Computed values

SrYMgTaO₆(111) in Pc, monoclinic by DFT (r2SCAN) -> surface energy 1.46 J/m2
NiRhBi₄(001) in P2₁/c, monoclinic, treated as non-magnetic by r²SCAN+rVV10 -> surface energy 0.79 J/m2
Zr₃Nb₂Ga₃B(101̄0) in P6₃/mcm, hexagonal by DFT (r2SCAN) -> surface energy 1.85 J/m2
TiFeCoSi(0001) in R3̄m, rhombohedral by DFT (r2SCAN) -> surface energy 2.51 J/m2
LaY₃Hf₂Ta₂N₁₀(012) in P1, triclinic by DFT (r2SCAN) (remark: may be polar) -> surface energy 1.78 J/m2
tetragonal SiS2 in I-42d, (112) surface by DFT (r2SCAN) -> surface energy 0.66 J/m2
KPa₂ScP₄(0001) in R3̄m, rhombohedral, alternate slab termination by DFT (r2SCAN) (remark: may be polar) -> surface energy 0.75 J/m2
Ti₂Fe₄AlSiH(021) in Pmmm, orthorhombic, treated as non-magnetic by DFT-PBEsol -> surface energy 2.82 J/m2
Sc₃AsS₃(120) in P4₁, tetragonal by DFT (r2SCAN) -> surface energy 0.70 J/m2
InSiO₂(AsO₄) in C2, monoclinic, (100) face by DFT (r2SCAN) -> surface energy 0.96 J/m2
ThSnTe3 in Pnma, (001) surface by r²SCAN+rVV10 -> surface energy 0.14 J/m2
Cr3Nb9S16 in P-3m1, (10-13) surface by DFT (r2SCAN) -> surface energy 0.99 J/m2
monoclinic WO₂(211̄) in P2₁/c, monoclinic by r²SCAN+U -> surface energy 1.57 J/m2
CsNaBa₂Hg₂Se₂S₂F₂(041) in C2/m, monoclinic by r²SCAN+rVV10 (remark: perhaps lowered by a distortion) -> surface energy 0.43 J/m2
BiSc3S6 in R3, (0001) surface by DFT (r2SCAN) -> surface energy 0.36 J/m2
Ca₂TbAu₂As₂(0001) in R3̄m, rhombohedral by DFT (r2SCAN) -> surface energy 0.41 J/m2
Se7S2 in C2, (100) surface by r²SCAN+rVV10 -> surface energy 0.17 J/m2
Mg₁₆Hf₁₆PN₃₁(001) in Fmm2, orthorhombic by DFT (r2SCAN) -> surface energy 1.07 J/m2
KYZnTe₃(130) in Cmcm, orthorhombic by r²SCAN+rVV10 -> surface energy 0.40 J/m2
Al₂₃VTe₁₂S₂₄(010) in P1, triclinic by DFT (r2SCAN) -> surface energy 0.54 J/m2
Ta₃Co₃GaSiAs(011) in C222, orthorhombic, treated as non-magnetic by DFT (r2SCAN) -> surface energy 2.78 J/m2
Pd7In in Fm-3m, (331) surface by DFT (LDA) -> surface energy 1.99 J/m2
GaSeI(120) in Pca2₁, orthorhombic by r²SCAN+rVV10 -> surface energy 0.25 J/m2
Ti6TaRu7 in R-3, (10-11) surface by DFT (r2SCAN) -> surface energy 2.94 J/m2
CsZr₄In₂Ga₂(010) in Cmmm, orthorhombic by DFT (r2SCAN) -> surface energy 0.23 J/m2
HfRhAs in P63mc, (10-12) surface by DFT (r2SCAN) -> surface energy 1.86 J/m2
Li₉RhPt₆Al₂₀(223) in C2/m, monoclinic by r²SCAN+rVV10 -> surface energy 1.30 J/m2
HfMo₃C₃(100) in Pm3̄m, cubic by DFT (r2SCAN) -> surface energy 1.82 J/m2
C15 ZrZn₂(331) in Fd3̄m, cubic by DFT (r2SCAN) -> surface energy 1.82 J/m2
TlBiO3 in Pcca, (010) surface by r²SCAN+rVV10 -> surface energy 0.56 J/m2
BSe in Cmc21, (001) surface by r²SCAN+D4 -> surface energy 0.12 J/m2
Zn₂Sc₃In₅Sn₂O₁₈(011̄2) in P3, trigonal by DFT (r2SCAN) -> surface energy 1.35 J/m2